HISS gives N on O's site near the interface of amorphous Al2O3 on amorphous InGa3Zn2O8 (0.2 Å into the amorphous InGa3Zn2O8 from interface 1, at a site bonded to 1 Al + 1 Ga + 1 Zn) (remark: one site in one model; shallow levels aren't counted; a nearby site is lower; a lower state of another sort isn't counted; includes a wider rearrangement of the stack; a more oxidized form may be more stable; its depth differs with its charge) a stable charge state q at E<sub>F</sub> = E<sub>V</sub> (amorphous InGa<sub>3</sub>Zn<sub>2</sub>O<sub>8</sub>) of 5 e and a stable charge q with the Fermi energy at the amorphous InGa<sub>3</sub>Zn<sub>2</sub>O<sub>8</sub> conduction-band edge of -1 e.
r2SCAN gives an O vacancy with added N near the interface of amorphous HfO2 on amorphous InGa3Zn2O8 (0.1 Å into the amorphous HfO2 from interface 2) (remark: one site in one model; shallow levels aren't counted; the passivant doesn't stay bonded at the defect; the defect moves or rebonds away from this site; includes a wider rearrangement of the stack; a more oxidized form may be more stable; its depth differs with its charge) a stable charge state q at E<sub>F</sub> = E<sub>V</sub> (amorphous InGa<sub>3</sub>Zn<sub>2</sub>O<sub>8</sub>) of 5 e.